zinc-blende carborundum was studied in LAK (remark: doubtful: it includes the strain energy of another functional's geometry), where its energy per atom referenced to the Cm structure equals -715.2 meV per atom.

Within PBE+SOC, ordered Si₀.₅Ge₀.₅ (P6₃/mmc, hexagonal) (remark: doubtful: it includes the strain energy of another functional's geometry) is found to have an energy per atom referenced to the Cm structure of 329.5 meV per atom.

Within rigid-ion Morse (force field), MgZnO2 (P3m1) is found to have an energy per atom referenced to the Cm structure of 0.61 meV per atom.

Within r2SCAN, ordered Si₀.₅Sn₀.₅ (P6₃mc, hexagonal) (remark: doubtful: it includes the strain energy of another functional's geometry) is found to have an energy per atom referenced to the Cm structure of 24.13 meV per atom.

Within SevenNet-0 (machine-learned potential), AgF₂Li (P6₃/mmc, hexagonal) is found to have an energy per atom referenced to the Cm structure of -15.67 meV per atom.

wurtzite germanium carbide was studied in r2SCAN, where its energy per atom referenced to the Cm structure equals -400.6 meV per atom.